At the DD-PBE0 on HSE06 geometries level, the Au-B pair (Au_Si–B_Si) in c-silicon (charge +1, spin 1/2, about C3v symmetry, nucleus: Si with 4 Si at 2.35 to 2.38 Å, 7.92 Å from the atom with the most spin, mean of 3 alike) (remark: sensitive to the k-mesh) shows a Voronoi atomic spin population ρ of 0.009 electrons.